DFT results

| crystal | space group | case | functional | remark | result | experimental value |
|---|---|---|---|---|---|---|
| SrAl₄O₇ | C2/c, No. 15 | - | HSE06 | - | calculated band gap E_g 5.55 eV | SrAl4O7 (C2/c): optical gap 5.11 eV (powder, doped with 15% Dy3+, combustion synthesis, UV absorption) |
| NaRh₆B₄ | P6/mmm, No. 191 | (101̄0) surface | r2SCAN | - | non-dissociative CH₄ adsorption energy with the r2SCAN functional -0.29 eV | - |
| Sr₂Te | R3̄m, No. 166 | (101̄4) surface | r²SCAN+rVV10 | - | E_vac − E_F 2.59 eV | - |
| ScNi₄Sb₂ | P4₂/mnm, No. 136 | - | r2SCAN | - | atomic volume 15.2 A^3/atom | - |
| Mn₃Co₄Si | Im3̄m, No. 229 | - | r2SCAN | - | atomic volume 11.2 A^3/atom | - |
| Sr₄ZrSn₅O₁₆ | Cm, No. 8 | - | r²SCANh | - | formation energy from the elements -2.41 eV/atom | - |
| BaYFeO₄ | Pnma, No. 62 | - | r²SCAN+U | - | bulk modulus K 140 GPa | - |
| NdNi₆Ge₄ | P6̄m2, No. 187 | - | r2SCAN | 4f moments left out | net spin moment 0.00 μB/atom | - |